First-principles data

Formula, Space group, Case, Theory, Remark, Result
amorphous Ga-Zn oxide (Ga:Zn = 1:5), -, "Ga atom (bonded to 4 O; 2.89 Å from the defect) at an O vacancy holding one H (charge +1; as H on metal; the missing O was bonded to 1 Ga and 2 Zn; nearest metals Zn at 1.7 Å, Zn at 1.8 Å, Ga at 2.9 Å, Zn at 3.0 Å and Zn at 3.5 Å)", HSE06 on r²SCAN geometries, such values missed their lab check; a learned potential made the glass, quadrupole coupling C_Q of ⁷¹Ga -14.2 MHz
Co(tmeda)Cl₂* + B* → Co(tmeda)Cl* + BCl* on Co(0001), -, tmeda: tetramethylethylenediamine, r²SCAN+rVV10//rev-vdW-DF2, this method puts whole depositions too far uphill; a bond is so stretched that an adsorbate may be little more than its pieces; a pose with a barely broken bond is lower, reaction energy (each species adsorbed separately) -0.03 eV
monoclinic hafnium dioxide, "P2₁/c, monoclinic", "Os(Hf), charge +3, spin 1/2, about C1 symmetry, nucleus: Hf with 7 O at 2.03 to 2.27 Å, 3.46 Å from the atom with the most spin", hybrid DFT (HSE06), hardly checked against measurements for such a metal; the isotropic part lacks core polarization, isotropic ¹⁷⁷Hf hyperfine coupling a 15.9 MHz; axial ¹⁷⁷Hf hyperfine coupling b (A∥ = a + 2b) 1.88 MHz
(101) face of α-cristobalite (SiO₂) bearing 4.9 single silanols (≡Si–OH) per square nanometre, -, "reaction O-H* + ZnMe2 → O-ZnMe* + CH4 (first ligand exchange), in-plane supercell area of 1.63 nm²", r²SCAN+rVV10, this method missed its lab check on barriers, "activation barrier (from the adsorbed state) 0.57 eV; transition-state energy (relative to the separated reactants) -0.01 eV; reverse barrier (from the adsorbed products) 1.51 eV; overall barrier (largest rise from any state to a later one, desorption included) 0.57 eV"
"isolated Sr atom on substrate-free 1H-NbS₂ single layer with a through-thickness S divacancy, one S atom missing from each face at the same lateral site", -, -, RPBE on rev-vdW-DF2 geometries, the same calculation in r2SCAN+rVV10 missed its lab check; a lower state that displaces an atom of the sheet isn't counted; a site away from the opening is lower, "binding energy (at its deepest site, against the free atom, positive if bound) 4.08 eV; energy relative to an adatom on the pristine sheet (at its deepest site) 0.40 eV"
gas-phase ligand exchange Ru(CH3)Cp(CO)2 + Al(CH3)3 → Ru(CH3)2(CO)2 + Al(CH3)2Cp, -, -, ωB97X-D3(BJ), -, Ru-C distance (reacting bond in the first reactant) 2.25 Å; Ru-C Mayer bond order (reacting bond in the first reactant) 1.84; Hirshfeld charge on the Ru in the first reactant 0.33 e; Al-C distance (reacting bond in the second reactant) 1.96 Å; Al-C Mayer bond order (reacting bond in the second reactant) 1.05; Hirshfeld charge on the Al in the second reactant 0.59 e
gallium(III) arsenide, -, "nearest-neighbor N(As)–Si(Ga) pair, charge 0, spin 1/2, about Cs symmetry, nucleus: N with 1 Si at 1.83 Å and 3 Ga at 2.14 to 2.16 Å, part of the defect, 1.83 Å from the atom with the most spin", r²SCAN on HSE06 geometries, this charge is never the stable one; probably depends on the cell's size, quadrupole coupling eQVzz/h of ¹⁴N 0.47 MHz; net spin on the atom (in its Voronoi cell) 0.066 electrons
amorphous Ga-Zn-O with Ga:Zn = 1:1, -, "O atom (bonded to 2 Ga and 1 Zn; 2.53 Å from the defect) at interstitial H (charge +1; as a hydroxyl; nearest metals Zn at 2.3 Å, Ga at 2.3 Å, Zn at 2.4 Å, Ga at 2.6 Å and Ga at 2.6 Å)", DFT (r2SCAN), such values missed their lab check; a learned potential made the glass, quadrupole coupling C_Q of ¹⁷O 5.94 MHz; field-gradient asymmetry η 0.25
am-Ga₂O₃, -, "Ga atom (neighbours O at 1.85, 1.87, 1.88 and 1.88 Å; nearest metal Ga at 2.81 Å; 3.2 Å from the defect) at an O vacancy holding one H (charge 0; as H on metal; the missing O was bonded to 3 Ga; nearest metals Ga at 1.9 Å, Ga at 2.2 Å, Ga at 2.3 Å, Ga at 3.0 Å and Ga at 3.5 Å)", HSE06 on r²SCAN geometries, a learned potential made the glass; this form is never the stable one in HSE06, net s spin on the atom (in its PAW sphere) 0.001 electrons; net p spin on the atom (in its PAW sphere) 0.004 electrons; net d spin on the atom (in its PAW sphere) 0.001 electrons
alpha-Al2O3, R-3c, "interstitial Fe, net spin 1 μB at charge -1 and 2 μB at charge -2", DD-r²SCAN, one charge is never the lowest (negative U); the spin is unsure, transition level above valence band (-1/-2) 8.12 eV; transition level below conduction band (-1/-2) 2.03 eV
Ga substituting for Al at the Σ9 (221)[1-10] symmetric tilt grain boundary in fcc Al, -, "one Ga atom per 0.48 nm² of boundary, pulled along its normal at 0 K with the lateral lattice held, 80-site bicrystal 5.6 Å across at its narrowest with boundaries 14 Å apart, strain counted from the clean bicrystal's length", DFT (r2SCAN), -, "distance between the Al-Al neighbours that the load stretches most (at 0% strain) 2.85 Å; radius of the largest void, to the nearest nucleus (at 0% strain) 2.2 Å"
reactant complex of the gas-phase abstraction Mo(PhMe)2 + OH → Mo(cyclo[C(CH2)CHCHCHCHCH])(PhMe) + H2O, -, multiplicity: doublet, PW6B95-D3(BJ)//ωB97X-D3(BJ), not checked against measurements, enthalpy at 298 K relative to the separated reactants -92.2 kJ/mol
indium gallium zinc oxide, "P2/m, monoclinic", "nearest-neighbor Hf(In)–v(Ga) pair, cations ordered, In site, first shell of 6 O with mean distance 2.19 Å, m_tot = 2 μB at q = 0 and 1 μB at q = -1", HISS + one-dimensional multiphonon theory with HSE06 coupling, "one charge is never the lowest (negative U); from an extrapolated curve; near or past the s-wave limit, so it only shows fast capture; depends on where the coupling is taken; such values missed their lab check badly, and real capture can be far faster", direct multiphonon capture cross-section at 300 K (hole capture at charge -1) 5.2e-14 cm²
six-coordinate site of α-AlF₃(011̄2), -, "ligand transfer F* + TiCl4 → Cl* + TiFCl3, which hands Cl to a top Al atom (originally bonded to 6 F; already with 1 Cl in place of as many F), surface area of 1.92 nm² per cell", HSE06-D3(BJ)//r²SCAN+rVV10, not checked against measurements; the ligand ends on another atom, reaction energy (from the separated reactants to the separated products) 0.10 eV
O at an interstitial site in amorphous In-Ga oxide (In:Ga = 2:1 at. ratio), -, averaged over sites, HSE06 (relaxed in HSE06) + transition-state theory with r²SCAN prefactors, a learned potential made the glass; not checked against measurements; it may sooner change its charge at some sites; a lower hop is often missed, "log10 of the lowest-barrier hop's rate per second (charge -2, the spare oxide ion moves on, at 100 °C) 2.3; log10 of the lowest-barrier hop's rate per second (charge -2, the spare oxide ion moves on, at 250 °C) 5.4; log10 of the lowest-barrier hop's rate per second (charge -2, the spare oxide ion moves on, at 400 °C) 7.1"
"Si(100)-(2×1), with one Cl on each dimer atom", -, "C atom (in C6H18AlN3; bonded to 3 H and N; C-N 1.49 Å; one of 2 alike) of reacted Al(NMe2)3 (turned into C6H18AlClN3 (with Cl from the slab, on Si)), coverage 0.85 per nm²", PBEsol ΔSCF on r²SCAN+rVV10 geometries, not checked against measurements; other products may be lower, core-level C 1s binding-energy shift (relative to C bonded to 3 H and N in gaseous Al(NMe2)3) -0.59 eV
reaction Ir(CH2CHCHCH2)(Cp)* → Ir(CH2CHCHCH2)* + (Cp)* on Ir(111) precovered with 1.9 (Cp) per nm², -, in-plane cell area 1.61 nm², harmonic transition-state theory on rev-vdW-DF2, "this method missed its lab check on clean surfaces' barriers; the layer has a lower arrangement that the search missed; DFT didn't follow the whole path; may be too fast, as any rise to the separated fragments isn't counted", log10 of the forward rate constant in s⁻¹ (200 °C) 2.5; log10 of the forward rate constant in s⁻¹ (300 °C) 4.4; log10 of the forward rate constant in s⁻¹ (400 °C) 5.7
[La(C₂H₄NO₂)(OH)(H₂O)₇]+ in aqueous media, -, "tricapped trigonal prismatic, singlet, ligand bound by 1 carboxyl O; ligand, in any protonation state: glycinate", B3LYP-D4/C-PCM with no outer waters, -, O-H bond length of the most positive H 0.970 Å; zero-point energy 649.6 kJ/mol; coordination number of La 9
Si-site Co at the (131) twin boundary in the C54 phase of TiSi₂, -, "solute coverage of one atom per 0.73 nm², a < b < c setting", DFT-PBEsol, not checked against measurements, Rice-Wang change in the work of separation per solute atom (negative if embrittling) (solute left where the cleavage finds it) 0.90 eV
"a single Bi adatom on bare NiSi(010), in the setting Pnma, whose b is the shortest axis", -, -, rev-vdW-DF2, "the same calculation in r2SCAN+rVV10 missed its lab check on barriers; probably depends on the cell's size; the thin slab distorts; the surface is metastable, as it has a lower form", hopping diffusion barrier in the easiest direction 0.444 eV
4H-carborundum, "P6₃mc, hexagonal", "nearest-neighbor Si(C)–Si(C) pair, 4H polytype, charge +1, spin 1/2, on the hexagonal site of C and the hexagonal site of C, about Cs symmetry, nucleus: Si with 4 Si at 2.17 to 2.22 Å, part of the defect and with the most spin, mean of 2 alike", hybrid DFT (HSE06), -, net spin on the atom (in its Voronoi cell) 0.167 electrons; net s spin on the atom (in its PAW sphere) 0.005 electrons; net p spin on the atom (in its PAW sphere) 0.082 electrons; net d spin on the atom (in its PAW sphere) 0.011 electrons
gallium(III) nitride, -, "nearest-neighbor Cd(Ga)–v(Ga) pair, overall spin moment 3 μB when the defect charge is -1, 2 μB when it is -2", HISS, the spin is unsure; the pair isn't bound at some charges; such values missed their lab check, vertical emission energy if radiative (electron capture at charge -1) 1.19 eV; vertical photoionization energy (electron release from charge -2) 2.60 eV; vertical emission energy if radiative (hole capture at charge -2) 1.46 eV; vertical photoionization energy (hole release from charge -1) 2.87 eV
amorphous indium gallium zinc oxide with an atomic ratio of In:Ga:Zn = 1:3:6, -, "O atom (bonded to 1 In, 1 Ga and 2 Zn; 2.84 Å from the defect) at interstitial H (charge -1; as H on metal; nearest metals Zn at 1.7 Å, Zn at 1.7 Å, Ga at 2.9 Å, Zn at 3.1 Å and Ga at 3.4 Å)", DFT (r2SCAN), such values missed their lab check; a learned potential made the glass; usually not the lowest form at this charge, quadrupole coupling C_Q of ¹⁷O -2.68 MHz; field-gradient asymmetry η 0.87
hafnium zirconate, "Pc, monoclinic", "Ti(Hf), overall spin moment 0 μB when the defect charge is 0, 1 μB when it is -1", hybrid DFT (HSE06), such values missed their lab check, emission width at 0 K (electron capture at charge 0) 0.57 eV
O vacancy with added H and F near the interface of SiO2 on the polar faces of 4H-SiC, -, "depth 0.9 Å in a-SiO₂ from interface 1, on Si-face 4H-SiC (0001)", HISS, one site in one model; a metastable level in HSE06; its depth differs with its charge; the same calculation in HSE06 missed its lab check, transition level above valence band of 4H-SiC (+1/0) 0.42 eV
Si_Pd substitutional defect in amorphous Pd₈₀Si₂₀, -, averaged over sites, PBEsol on r²SCAN geometries, the same calculation in r2SCAN missed its lab check; a learned potential made the glass; some hops differ from the host atom's; only 2 sites gave a value; sites were chosen for an easy hop of the host's atom, activation energy of the vacancy hop relative to Pd's own (barrier difference less binding) -0.38 eV
amorphous In-Ga-Zn oxide (In:Ga:Zn = 1:3:2), -, "O atom (bonded to 1 In and 2 Ga; 2.78 Å from the defect) at interstitial H (charge +1; as a hydroxyl; nearest metals Ga at 2.4 Å, Ga at 2.5 Å, Ga at 2.5 Å, Zn at 2.6 Å and In at 3.1 Å)", HSE06 on r²SCAN geometries, such values missed their lab check; a learned potential made the glass, quadrupole coupling C_Q of ¹⁷O 4.96 MHz
prereaction complex for gas-phase formation of Ta(NH₂)₃Cl₂ and CH₄ from Ta(CH₃)(NH₂)₂Cl₂ and NH₃ by protonolysis, -, spin multiplicity 1, ωB97M-V//ωB97X-D3(BJ), not checked against measurements, enthalpy at 298 K relative to the separated reactants -83.0 kJ/mol
molybdenum monophosphide, "P6̄m2, hexagonal", "free-standing (101̄0) nanofilm (thickness 0.84 nm), 6 atomic planes, different top and bottom terminations (top: P), ordered array of 9.7 O adatoms per nm² on the upper surface", DFT (r2SCAN), -, height of O above the film's highest atom 1.17 Å; shortest distance from adsorbed O to P 1.54 Å
carbon, "Fd3̄m, cubic", "nearest-neighbor Mg(C)–Sn(C) pair, charge +1, spin 1/2, about Cs symmetry, nucleus: C with 4 C at 1.52 to 1.55 Å, 4.76 Å from the atom with the most spin, mean of 2 alike", PBEsol on HSE06 geometries, -, isotropic ¹³C hyperfine coupling a 4.94 MHz; axial ¹³C hyperfine coupling b (A∥ = a + 2b) 1.71 MHz; net spin on the atom (in its Voronoi cell) 0.012 electrons
hydrogenated amorphous silicon carbonitride (SiCN:H) with 21% H, -, -, r²SCAN on r²SCAN+rVV10 cells, the glass is a bond-switching model, static dielectric constant 7.48; electronic dielectric constant 4.29
B_Ti substitutional defect in amorphous Ti₃₈B₂₅N₃₇, -, averaged over sites, RPBE on r²SCAN geometries, not checked against measurements; a learned potential made the glass; some hops don't start from their lowest state; some hops differ from the host atom's; sites were chosen for an easy hop of the host's atom, binding energy to a neighbouring Ti vacancy (positive if they attract) 0.40 eV; activation energy of the vacancy hop relative to Ti's own (barrier difference less binding) -0.52 eV